Computed values

We ran DFT-r2SCAN on a Ga atom (bonded to 5 O; to 6 O without the defect; 2.41 Å from the defect) at an O vacancy holding one H (charge -1; as H on metal; the missing O was bonded to 3 Ga; nearest metals Ga at 1.5 Å, Ga at 2.1 Å, Ga at 2.4 Å, Ga at 3.7 Å and Ga at 3.8 Å) in amorphous indium gallium zinc oxide with an atomic ratio of In:Ga:Zn = 1:4:1 (remark: not checked against measurements; a learned potential made the glass; metals trap two of the electrons, and in HSE06 such forms are almost never as stable as charge +1; without the cell's charged background, about 0.2 eV higher per unit of positive charge; with the core hole its sign may differ) and found that its Ga 1s binding energy shift in the initial-state approximation, relative to the Ga mean in the pristine film is 0.01 eV and its Ga 1s binding energy shift in the initial-state approximation, relative to the same atom without the defect is 0.18 eV.
We ran HISS + one-dimensional multiphonon theory with HSE06 coupling on a Ta dopant on an In site in InP (total magnetic moment 1 μB for q = +1 and 2 μB for q = 0) (remark: other routes probably dominate; depends on where the coupling is taken; such values missed their lab check badly, and real capture can be far faster) and found that its σ_n (direct multiphonon, 300 K, q = +1) is 3.5e-24 cm².
When a Ga atom (bonded to 2 O at 1.78 to 1.95 Å and 2 N at 1.92 to 1.93 Å; 2.0 Å from the defect's centre; 0.7 Å into the GaN from the interface at the Ga face (0001) of GaN) at an N vacancy (charge -1; 1.3 Å into the GaN from the interface at the Ga face (0001) of GaN) in a stack of SiO2/GaN stack with interfaces on the polar GaN faces is calculated with r2SCAN ΔSCF on HSE06 geometries (remark: atoms' shifts narrowly missed their lab check; one small model of the interface; atoms move off their sites), the Ga 2p binding energy shift referenced to the average in the interior of defect-free GaN is -0.45 eV.
When a N–Li defect pair (N_{O}–Li_{i}) in β-Ga2O3 (charge +1, spin 1/2, on the O site with 3 Ga at a mean 1.87 Å, about C1 symmetry, nucleus: Ga with 3 O at 1.83 to 1.86 Å and 1 N at 1.89 Å, 1.89 Å from the atom with the most spin) is calculated with r2SCAN on HSE06 geometries, the e²qQ/h for ⁶⁹Ga is 17.9 MHz and the net spin within the atom's Voronoi cell is -0.003 electrons.
When the reaction OH* + AcOH → OAc* + H2O (surface group's replacement) on amorphous InGaZnO4 with a surface OH density of 6.9 nm⁻² (cell area 1.16 nm²) is calculated with r2SCAN+rVV10 (remark: one patch of a glass that a learned potential made; charges from the smooth valence density), the Bader atomic charge on the reacting Ga centre at the saddle point is 1.90 e and the Bader atomic charge on the reacting H centre at the saddle point is 0.67 e.
We ran LDA on r2SCAN+rVV10 geometries on an unsupported (101) nanosheet comprising 12 cationic layers of orthorhombic Pca21-HfO2 (c-axis polarization, 1×2 surface periodicity, positive face gaining and negative face losing 1 O²⁻ per 73 Å²) (remark: not checked against measurements; the bare film is only metastable) and found that its energy change ΔE on adding charges to the faces of the bare film, per pair (negative if exothermic) is -3.029 eV.
When the recoil ejection of Br from the surface of initially bare Si(100), with buckled dimers (p(2×2)), then modified (added Br: 8.5 per nm²) (kick along the outward normal to the Br atom, which has 1 Br-Si bond to the surface and is outermost, 1.18 nm² cell at 0 K, one trajectory after a recoil of 3.668 eV, the departing fragment being the kicked atoms with any ligands that hung on them, less any that have broken away) is calculated with r2SCAN molecular dynamics, the Δz of the departing fragment at 17.47 fs is 0.51 angstrom, the Δz of the departing fragment at 38.66 fs is 1.03 angstrom, the Δz of the departing fragment at 66.48 fs is 1.54 angstrom, the Δz of the departing fragment at 126.1 fs is 2.00 angstrom, the Δz of the departing fragment at 233.42 fs is 2.54 angstrom and the Δz of the departing fragment at 281.12 fs is 3.02 angstrom.
When an O vacancy near the interface of amorphous ZrO2 on amorphous SiO2 (2.7 Å into the amorphous SiO2 from interface 2, at a site bonded to 2 Si) is calculated with TASK (remark: one site in one model; shallow levels aren't counted), the thermodynamically stable charge state with E_F at the valence band maximum of amorphous ZrO2 is 2 e and the stable defect charge for the Fermi level at the bottom of the conduction band of amorphous ZrO2 is 0.00 e.